hexagonal ZnSe, Sb_Se center, 1 in 18; DFT-r2SCAN; largest single-site spin moment (m_max): 0.214 Bohr magnetons